Simulation summary

At the r2SCAN+rVV10 level, Ag₂CdSnSe₂S₂ (C2) shows a formation energy of -0.41 eV atom⁻¹.

According to r2SCAN+rVV10, Mg₂ZrN₂ (P3̄m1) has a formation energy of -1.24 eV atom⁻¹.

According to DFT-r2SCAN, a (010) slab of Nd₃Ru₂Ga₃ (Cmcm) has a workfunction of 2.59 eV.

According to r2SCAN+rVV10, Bi₃InS₆ (P2₁/m) has a calculated density of 6.33 g/cm3, an energy above the convex hull of competing phases of 45 meV per atom and an E_coh per atom of 3.35 eV atom⁻¹.

At the DFT-HSE06 level, ScIn3S6 (I41/amd) shows a formation energy of -1.03 eV atom⁻¹.

According to r2SCANh, Ga₁₆SnGe₇S₈ (I4̄) has an average volume per atom of 22.3 Å3/atom.

According to r2SCAN+rVV10, BaTi(AsO4)2 (C2/m) has an average volume per atom of 14.4 Å3/atom.

At the r2SCAN+rVV10 level, Cd₂ZnSe₂S (Cmc2₁) shows a calculated density of 5.31 g/cm3, an energy above the convex hull of competing phases of 22 meV per atom and an E_coh per atom of 2.92 eV atom⁻¹.